Calculated properties

Crystal	Space group	Case	Method	Remark	E_f [eV]
Y₂IrRh	P4/mmm	neutral point defect Ir_Rh, 32-atom cell, from the pure elements	MACE-MPA-0 (machine-learned potential)	-	0.15
ordered Sc₀.₂₅In₀.₅Al₀.₂₅N	P3m1	neutral point defect V_Al, 32-atom cell, from the pure elements	GGA-PBEsol	doubtful	7.98
AgCu₂Al	P4mm	neutral point defect Ag_Cu (8-fold site), 32-atom cell, from the pure elements	BEEF-vdW	doubtful: it includes the strain energy of another functional's geometry	0.81
TaWSe₃Te	Imm2	neutral point defect Cuᵢ, 24-atom cell, from the pure elements	PET-OMat-S (machine-learned potential)	doubtful: it includes the strain energy of another functional's geometry	0.54
PbCd₃S₃Se	Cm	neutral point defect V_Pb (next to 2 S and 2 Se), 32-atom cell, from the pure elements	HSE06 hybrid DFT	doubtful: it includes the strain energy of another functional's geometry	1.63
Zr₂Ti₃Al	P-62c	neutral point defect Ti_Zr, 36-atom cell, from the pure elements	r2SCAN meta-GGA	-	0.12
Cd4HgZnSe6	P3m1	neutral Se interstitial, 48-atom cell, from the pure elements	PET-OMAD-S (machine-learned potential)	-	1.32
Gd₃BiO₇	Cmcm	neutral point defect V_O (site 1 of 4), 44-atom cell, from the pure elements	GGA-PBEsol	-	1.86
VRu₄Ge₃	I4/mmm	neutral point defect Va_Ru, 32-atom cell, from the pure elements	r2SCAN meta-GGA	-	0.90
ZrRhAl₅	P4/mmm	neutral point defect V_Rh, 28-atom cell, from the pure elements	SevenNet-0 (machine-learned potential)	-	3.06
SrPb₃Te₄	Cmmm	neutral point defect V_Sr, 32-atom cell, from the pure elements	r2SCAN meta-GGA	-	5.61
Zr₂Sn	Pnma	neutral point defect Zrᵢ, 24-atom cell, Zr-rich	r2SCAN meta-GGA	-	4.68
BaPd₂Ag₄	I4/mmm	neutral point defect V_Pd, 28-atom cell, from the pure elements	r2SCAN+SOC	doubtful: it includes the strain energy of another functional's geometry	1.57
BaIn₂O₄	Fd-3m	neutral point defect V_O, 28-atom cell, from the pure elements	MACE-MPA-0 (machine-learned potential)	-	3.90
VP2O7	P1	neutral O vacancy (site 2 of 4), 40-atom cell, from the pure elements	DFT-LDA	doubtful: it includes the strain energy of another functional's geometry	4.42
SrAg₆Zn₆	C2/m	neutral point defect V_Zn (site 1 of 3), 26-atom cell, from the pure elements	PET-OMAD-S (machine-learned potential)	-	0.98
MnFeGa₁₂	Amm2	neutral point defect V_Ga (next to 2 Fe and 9 Ga), 28-atom cell, from the pure elements	r2SCAN+SOC	-	0.15
ordered Mg₀.₃₇₅Cd₀.₃₇₅Zn₀.₂₅O	Amm2	neutral point defect Zn_Mg (site 2 of 3), 32-atom cell, from the pure elements	GGA-PBEsol	-	2.75
Sr₂Zn₇In	P-4m2	neutral point defect V_Zn (site 1 of 5), 30-atom cell, from the pure elements	r2SCAN meta-GGA	-	0.99
MoRu4Co3	Cmm2	neutral Co vacancy (site 2 of 2), 32-atom cell, from the pure elements	GGA-PBEsol	-	2.60
Rb₄K₂Fe₂O₅	Cm	neutral point defect V_O (site 2 of 3), 26-atom cell, from the pure elements	GGA-PBEsol	doubtful	4.74
Mg₂Cd₃HgTe₆	P-4m2	neutral point defect Cd_Te (site 2 of 3), 24-atom cell, from the pure elements	PET-OMat-S (machine-learned potential)	-	3.19
Ba₂CaAg₂S₄	C2/m	neutral point defect V_Ag, 36-atom cell, from the pure elements	PET-MAD-S 1.6+D3(BJ) (machine-learned potential)	-	0.55
Y3ZnAl2	P4/mmm	neutral Al vacancy, 24-atom cell, from the pure elements	MACE-MPA-0 (machine-learned potential)	-	1.38
PdGeS	Pca2₁	neutral point defect V_S, 24-atom cell, from the pure elements	r2SCAN+SOC	doubtful: it includes the strain energy of another functional's geometry	2.35
PdNiCuIn₂	P3m1	neutral point defect In_Pd, 30-atom cell, from the pure elements	r2SCAN-L	doubtful: it includes the strain energy of another functional's geometry	0.59
MgYSn₂	I-42m	neutral point defect Y_Mg, 32-atom cell, from the pure elements	TM	doubtful: it includes the strain energy of another functional's geometry	-0.84
Ba₃Ir₄Ge₁₆	Fmmm	neutral point defect V_Ge (site 1 of 4), 46-atom cell, from the pure elements	optPBE-vdW	doubtful: it includes the strain energy of another functional's geometry	0.52
Sr₂Mg₆Sn₃	P31m	neutral point defect Sn_Mg (10-fold site), 33-atom cell, from the pure elements	HSE06 hybrid DFT	doubtful: it includes the strain energy of another functional's geometry	-0.37
MgRuCoSi	F-43m	neutral Ru-on-Co antisite, 32-atom cell, from the pure elements	r2SCAN meta-GGA	-	-0.07
Rb₃PtH₅	P4/mbm	neutral point defect V_H (6-fold site), 36-atom cell, from the pure elements	PET-OMat-S (machine-learned potential)	-	0.49
Ta₃W₂Mo	Cmmm	neutral point defect V_W (site 3 of 3), 36-atom cell, from the pure elements	GGA-PBEsol	-	3.36